DFT results

We ran DFT-HSE06 on a neutral single vacancy (VSi) in Si (R-3m) (under +1% of biaxial strain in the (111) plane, 32-atom cell) and found that its computed gap between filled and empty levels is 0.000 eV. When MnAsPO6 (P312) is calculated with MACE-MPA-0 (machine-learned potential), the shear modulus (Hill average) is 73.04 GPa, the Young's modulus (Hill average) is 187.5 GPa, the highest zone-centre vibration of the computed cell is 736.0 cm⁻¹, the energy of mixing from MnP2O6 and MnAs2O6 in the P-31m structure is -6.668 meV/atom, the Poisson's ratio (Hill average) is 0.283 and the longitudinal speed of sound in a polycrystal is 7.275 km/s. We ran DFT (LDA) on the (010) surface of Pb2ZrTiO6 (Amm2) (4.0 Å film) and found that its ionization energy is 5.18 eV. We ran SevenNet-0 (machine-learned potential) on NaLiO (Pnma) and found that its energy of formation is -1.49 eV/atom.